First-principles data

Within r2SCAN + SOC, CrPdPt2 intermetallic [P4/mmm, tetragonal] is found to have an orbital moments (spins along c, Cr) of 0.047 μB.
Within DFT-r2SCAN, Ag2 Be1 S4 Si1 [I-4, tetragonal] is found to have a rms displacement along one axis at 0 K (Ag) of 0.053 Å, a rms displacement along one axis at 0 K (Be) of 0.070 Å, a rms displacement along one axis at 0 K (Si) of 0.048 Å and a rms displacement along one axis at 0 K (S) of 0.051 Å.
Within r2SCAN with HSE06 band edges, W substituting for Tc in scheelite-type potassium tetraoxotechnetate(VII) [I4_1/a, tetragonal] (under the most favorable growth conditions for the defect) (remark: further charges may be stable) is found to have a formation energy with Fermi level at valence band top (charge +1) of 0.59 eV, a formation energy with Fermi level at valence band top (charge 0) of 1.62 eV and a formation energy with Fermi level at valence band top (charge -1) of 4.28 eV.
Within r2SCAN + SOC, Cu2NiSe4 [P-1] is found to have an orbital moments (spins along [1 −0.71 0.92], Ni) of 0.041 μB and an orbital moments (spins along [−0.96 1 0.78], Ni) of 0.039 μB.
Within r2SCAN + SOC, ScCoNiZn intermetallic [F-43m, cubic] is found to have a magnetic anisotropy constant of -0.22 MJ/m³ and a magnetic anisotropy energy of -0.073 meV per magnetic atom.
Within DFT-r2SCAN, potassium gold oxide (K8Au6O) [R-3, rhombohedral] is found to have a field gradient Vzz (Au) of -15.8 ×10²¹ V/m², a field gradient's asymmetry (Au) of 0.22, a quadrupole coupling size (Au) of 209 MHz and a highest NQR line (Au) of 105 MHz.
Within DFT-r2SCAN, LaAu4 intermetallic [I4/mmm, tetragonal] is found to have a field gradient Vzz (Au) of -14.8 ×10²¹ V/m² and a field gradient's asymmetry (Au) of 0.94.
Br1 Cl3 Ir1 [Cc, monoclinic] was studied in r2SCAN+rVV10, where its sizes of spin moments (with spin-orbit coupling, Ir) equals 0.21 μB and its sizes of spin moments (with spin-orbit coupling, Br) equals 0.10 μB.
cesium silver copper bromide (CsAgCu2Br6) [P-1, triclinic] was studied in r2SCAN+rVV10, where its net magnetic moment equals 0.0 μB/atom.
Al2Se5 [C2/m] was studied in HSE06 + SOC, where its undoped conductivity over relaxation time (best conducting, 900 K) equals 0.00013 ×10¹⁸ per Ω m s, its undoped conductivity over relaxation time (second, 900 K) equals 2.4e-05 ×10¹⁸ per Ω m s and its undoped conductivity over relaxation time (third, 900 K) equals 8e-06 ×10¹⁸ per Ω m s.
The 197Au Mössbauer spectrum of hafnium gold carbide (Hf4AuC2) [Cmcm, orthorhombic] was studied in DFT-r2SCAN, where its quadrupole splitting (Au) equals 3.44 mm/s, its field gradient Vzz (Au) equals 30.0 ×10²¹ V/m² and its field gradient's asymmetry (Au) equals 0.71.
Within DFT-r2SCAN, CaPt2Zn3 intermetallic [P6/mmm, hexagonal] is found to have a field gradient Vzz (Pt) of 16.1 ×10²¹ V/m² and a field gradient's asymmetry (Pt) of 0.43.
Within r2SCAN+rVV10, La6ReI10 [P-1] is found to have a net magnetic moment of 0.0 μB/atom.
Within r2SCAN + SOC, Fe3GaSn2 intermetallic [P6/mmm, hexagonal] is found to have a magnetic anisotropy constant of -0.44 MJ/m³ and a magnetic anisotropy energy of -0.095 meV per magnetic atom.
Within r2SCAN + SOC, holes in barium tin sulfide (BaSn2S3) [P2_1/m, monoclinic] is found to have a Seebeck coefficient at 600 K (doping 1e+21 per cm³) of 34 μV/K.
Fe substituting for Mg in strontium magnesium nitride (SrMg2N2) [P-3m1, trigonal] (under the most favorable growth conditions for the defect) was studied in r2SCAN with HSE06 band edges, where its formation energy with Fermi level in mid gap equals 0.98 eV.